Simulation summary

r2SCAN+rVV10 gives a bilayer of WSiGeN4 (N-Ge-N-W-N-Si-N from the bottom) on WSiGeN4 (N-Si-N-W-N-Ge-N from the bottom) midway between AbBcBbA BcCaCcB and AbBcBbA CaAbAaC stacking (atomic planes listed from the bottom, A/B/C for anions and a/b/c for cations) (remark: not checked against measurements) an energy relative to AbBcBbA BcCaCcB stacking of 15.49 meV per unit cell and an interlayer spacing between the facing atomic planes of 2.943 Å.
r2SCAN+rVV10 gives a bilayer of WSiGeN4 (N-Ge-N-W-N-Si-N from the bottom) on WSi2N4 with its upper layer shifted 5/12 of the cell's long diagonal from AbBcBbA AbBcBbA stacking (sites lettered from the bottom, anions in capitals, strained to a common lattice, AbBcBbA BcCaCcB is at 1/3) (remark: not checked against measurements) an energy relative to AbBcBbA BcCaCcB stacking of 8.51 meV per unit cell, an interlayer spacing between the facing atomic planes of 2.952 Å and an electrostatic potential step (vacuum above minus below) of 639.6 mV.